* tetragonal Sr3LaCd4 intermetallic (P4/mmm, No. 123): r²SCAN La–Cd nearest-neighbor distance 3.40 Å, Sr–Cd nearest-neighbor distance 3.48 Å
* monoclinic Eu2MgReO6 (europium magnesium rhenium oxide) (P21/c, No. 14): r²SCAN saturation magnetic polarisation Js 1.45 T, electron spin polarisation at εF 100 %
* monoclinic KScP2O7 (potassium scandium diphosphate) (P21/c, No. 14): r2SCAN + spin-orbit coupling hole-band spin splitting 0.00 meV, valence-band spin-splitting coefficient α 0.00 eV Å, spin splitting of the conduction band 0.00 meV, conduction-band spin-splitting coefficient α 0.00 eV Å
* La5RhS4 (I4/mmm): r2SCAN+rVV10 ε2^inter(0.5 eV) 54, ε2^inter(0.75 eV) 27, ε2^inter(1 eV) 16, ε2^inter(1.25 eV) 13, ε2^inter(1.5 eV) 7.5, ε2^inter(2 eV) 3.7